Simulation summary

At the r2SCAN on r2SCAN+rVV10 geometries level, one H2O molecule in densified amorphous SiO2 (at one cell's lowest site, centred 2.16 Å from the nearest atom of the undisturbed glass, closest contact H to O 1.71 Å) (remark: not checked against measurements; the glass is a bond-switching model) shows a ΔE$_{sol}$ (free gas → dissolved state, negative if exothermic) of -0.37 eV.

At the r2SCAN+rVV10 level, the etch step (*Si)2(*SiF)GeF + F(g) → (*Si)2GeF2 + *SiF• (F• breaking the Ge-Si dimer bond, from the Ge side; Ge in place of the reacting Si atom) on Si(100)(2×1)-F, one F atop each dimer atom (A = 1.18 nm² per surface cell) (remark: this method missed its lab check on barriers; no saddle was found; semilocal DFT tends to lower or remove radicals' barriers) shows an E$_{TS}$ − E$_{IS}$ of 0.00 eV.

According to DLPNO-CCSD(T)/CBS//B3LYP-D4 plus ωB97M-V/SMD solvation, the transformation of CH$_{3}$C(O)OOH plus SiH(GeH$_{3}$)(SiH$_{3}$)$_{2}$ into CH$_{3}$COOH plus SiH(SiH$_{3}$)$_{2}$(OGeH$_{3}$) under aqueous conditions (1 molar in pure water, molecules treated as undissociated, explicit solvent omitted) (remark: checked against only a few measurements) has a reaction free energy at 25 °C of -409.6 kJ mol⁻¹.

According to r2SCAN+rVV10, HfCl$_{4}$ adsorbed on the hydroxylated bixbyite In$_{2}$O$_{3}$ (111) surface (3.4 bridging OH nm⁻²) (coverage 0.56 per nm², reacted: split into HfCl3 (on In and O) and Cl (on In), 1 Hf-Cl bond opened) (remark: not checked against measurements; other products may be lower) has a reactive chemisorption energy, gas-phase reference (negative = exothermic) of -3.58 eV.

At the HSE06-D3//r2SCAN+rVV10 level, WF$_{6}$ on hydroxylated α-Al$_{2}$O$_{3}$(0001) with 15.3 bridging OH per nm² (non-dissociative adsorption, θ = 0.73 nm⁻²) (remark: not checked against measurements; a bond of the surface opens) shows an adsorption energy, negative when adsorption is favourable of -0.83 eV.

At the PW6B95-D3(BJ)//ωB97X-D3(BJ) level, the gas-phase conversion of MoO$_{2}$Cl$_{2}$ to MoO$_{2}$(OOH)Cl via protonolysis by H$_{2}$O$_{2}$ with release of HCl (remark: the same calculation in ωB97M-V missed its lab check on transition metals' reaction enthalpies) shows a ΔH$_{rxn}$ at 298 K of 15.4 kJ mol⁻¹.

According to RPBE, a lone W ad-atom on Cu(110) (remark: the same calculation in r2SCAN+rVV10 missed its lab check on barriers; the adatom is metastable, as it's lower once it enters or rearranges the surface; functionals disagree on its spin) has an E$_{a}$ for hopping along the fast-diffusion direction of 0.065 eV, a hopping diffusion barrier along the second easiest direction of 1.617 eV and a surface exchange barrier of 0.065 eV.

At the ωB97M-V//ωB97X-D3(BJ) level, the gas-phase reaction SiCl3(CH2CH2CH3) + Si(OH)(OSiH3)3 → SiCl2(OH)(CH2CH2CH3) + SiCl(OSiH3)3 (second reactant: a molecular model of a lone silanol; surface modeled: silica) (remark: not checked against measurements; part of the path wasn't followed, so the barrier may be higher; a lower saddle may exist) shows an activation enthalpy at 298 K relative to the separated reactants on the singlet surface of 71.3 kJ mol⁻¹.

According to ωB97M-V//r2SCAN+rVV10, AlMe3 adsorbed on bare Ge(111), with adatoms and rest atoms (2×2) (non-dissociative adsorption, θ = 0.60 nm⁻²) (remark: the same calculation in r2SCAN+rVV10 missed its lab check; counts from the monomer, though the vapour can be largely dimers; at best metastable, as a reacted form is lower in r2SCAN+rVV10) has an adsorption energy, negative when adsorption is favourable of -0.98 eV.

At the ωB97M-V//r2SCAN+rVV10 level, the reaction HfBr2* + F* + SiBr4(g) → HfBr3* + SiFBr3(g) at a top Hf atom (originally bonded to already come out onto the surface, 6.3 Å from its site, and has 6 F) on fluorinated m-HfO$_{2}$($\bar{1}$11), F areal density 18.3 × 10¹⁴ cm⁻² (reconstructed surface, 1.31 nm² cell) (remark: not checked against measurements; the surface has many rebuilt forms, and lower ones may exist; the surface is metastable, as it has a lower form) shows a reaction energy for uptake of the ligand of -0.27 eV.

At the r2SCAN on r2SCAN+rVV10 geometries level, an O atom (bonded to C, and to Mo of the surface) of intact adsorbed benzaldehyde on clean (110) surface of molybdenum (coverage 0.89 × 10¹⁴ cm⁻²) shows a Bader charge on O in the ground state of -1.12 e, a final-state Bader charge of O, including the core-hole charge of -0.72 e and a screening electrons gained by the adsorbate with the core hole (Bader count, which overstates charge transfer) of 0.71.

According to scalar-relativistic r2SCAN, the palladium–platinum neutral-atom pair in isolation (lowest-energy state found, μ > 0 for Pt(δ+) polarity) has a μ at 1.5 Å separation of 0.05 D, a μ at 1.6 Å separation of -0.32 D, a μ at 1.8 Å separation of -1.23 D, a μ at 2 Å separation of -1.70 D and a μ at 2.2 Å separation of -1.83 D.

At the GGA-PBEsol level, Al6/Rh(111) (minimum-energy piled-up or vertical arrangement) shows a min. d(Al–Al), intracluster of 2.59 Å, a distance to the nearest surface Rh atom of 2.36 Å, a Σq_Bader over the cluster atoms of 5.45 e, a total Hirshfeld spin moment of the cluster of 0.0 μB and an adhesion energy from a single-point free-cluster reference at the supported geometry (positive if bound) of 16.76 eV.

At the B3LYP-D4/C-PCM with no outer waters level, [Cu(C$_{2}$H$_{7}$NO)(H$_{2}$O)$_{4}$]2+ in water (octahedral, doublet, ligand bound by 1 alcohol OH and 1 amine N, protonated at coordinated alcohol O; ligand, in any protonation state: ethanolamine) shows an O-H bond distance (most positive H) of 0.972 Å, a ZPE correction of 521.4 kJ mol⁻¹ and a coordination number of Cu of 6.

According to r²SCAN, the Cu adatom on (20$\bar{1}$)-oriented C2/m CuAl with a mixed Al/Cu top layer (reconstructed within the 1×1 surface cell to the lowest energy found, bulk cell angle β = 125°) (remark: not checked against measurements; this form of the face wouldn't be stable in equilibrium) has an effective formation energy E$_{f}$,eff at T = 300 °C, referenced to the stoichiometric bulk of 0.76 eV.

At the r2SCAN-D4//ωB97X-D3(BJ) level, the gas-phase dissociation Si(OMe)3(O2CH) → Si(OMe)3 + O2CH (remark: not checked against measurements) shows a bond dissociation energy at 0 K of 5.04 eV.